Computed values

an O vacancy near the interface of SiO2 on 4H-SiC(11-20), 0.0 Å into the amorphous SiO2 from interface 1, total charge 0, reaction: Si-Si + H2 → Si-H + H-Si / r2SCAN+rVV10 (remark: one path at one site in one model; may include a change elsewhere in the stack; the reactants have a lower arrangement; not checked against measurements) / ΔE‡ (forward) 1.80 eV / ΔE_rxn 0.02 eV
Si(001) covered by nitrided SiO₂, Si dangling bond (backed by three Si, a centre of the Pb family) near the interface, 1.0 Å into the Si from interface 1, total charge 0, reaction: Si• + H2 → Si-H + H / r²SCAN (remark: one path at one site in one model; the released atom ends up bonded, not free; the same calculation in HSE06 missed its lab check) / ΔE‡ (forward) 0.24 eV / Ea,rev 0.26 eV / ΔE_rxn -0.02 eV